Computed values

crystal, symmetry, case, functional, ¹H Fermi contact coupling [MHz], ¹H dipolar hyperfine coupling T (A∥ = a_iso + 2T) [MHz], Voronoi spin population of the atom [electrons]
alpha-quartz SiO2, P3221, "interstitial H next to interstitial O, charge 0, spin 1/2, about C1 symmetry, nucleus: H with 1 O at 0.98 Å, part of the defect, 0.98 Å from the atom with the most spin", r²SCAN on HSE06 geometries, -51.0, 34.3, 0.013